Computed values

LDA gives a parallel GaS homobilayer undergoing a sliding-induced stacking transition from AbbA BccB to AbbA CaaC (at -2% biaxial strain, sites lettered from the bottom, anions in capitals) (remark: not checked against measurements; the LDA lacks long-range dispersion) a binding energy between the layers of 8.29 meV/Å².
optB86b-vdW predicts that a bilayer of MoSSe (S-Mo-Se from the bottom) on MoSSe (Se-Mo-S from the bottom) sliding from AbA BcB to AbA CaC stacking (at +2% biaxial strain, sites lettered from the bottom, anions in capitals) (remark: not checked against measurements; sensitive to the choice of valence shells) has a binding energy between the layers of 25.02 meV/Å², an interlayer slip barrier of 18.04 meV per unit cell, an energy barrier per unit area for interlayer sliding of 1.924 meV/Å² and a critical shear stress for interlayer sliding of 512 MPa.